| Crystal | Case | Theory | Remark | log10 S at 400 °C (S being the uptake rate on bare Si divided by that on SiOCH) | log10 S at 500 °C (S being the uptake rate on bare Si divided by that on SiOCH) |
|---|---|---|---|---|---|
| bare Si(100), with buckled dimers (p(2×2)) versus methylated amorphous SiO2 (a model of SiOCH), with 2.8 Si-CH3 and 1.4 OH per nm² | initial uptake of SiCl4 with no inhibitor, precursor at 10 Pa | transition-state theory on rev-vdW-DF2//r2SCAN+rVV10 (no better than guessing on published processes) | this method missed its lab check on sticking probabilities; first steps on ideal surfaces, not a film's selectivity; one patch of a glass that a learned potential made; the slab may have a lower form; this approach missed its lab check on selectivity; uptake on bare Si may be too low | 5.9 | 5.1 |